At the DFT-HSE06 level, Ir on Ga's site in ZnInGaO4 [R3m] (remark: spin-orbit coupling matters here, and is left out; less sure for a partly filled d or f shell; a charge may not be stable; the host's gap may be too narrow) shows an ε(−/0) − Ev of 3.00 eV and an Ec − ε(−/0) of 0.03 eV.
According to r2SCAN on r2SCAN+rVV10 geometries, a C atom (bonded to H, N and C; one of 2 alike) of intact adsorbed pyridine on bare NiAl(110) (coverage 1.08 per nm²) has a ground-state QTAIM charge of C of 0.46 e, a QTAIM charge of C in the presence of the core hole, including the hole's charge of -0.77 e and an increase in the adsorbate's Bader electron population with the core hole (an overestimate of the charge transfer) of 0.92.